Calculated properties

r2SCAN+rVV10 predicts that In2NAs (Cm) has an electronic density of states near the Fermi level (within about 0.4 eV) of 0.089 states/eV per atom.

When InN (wurtzite, P63mc) is measured, the bulk modulus is 125 GPa (X-ray diffraction). r2SCAN predicts that indium mononitride (#216) has an incompressibility of 140 GPa.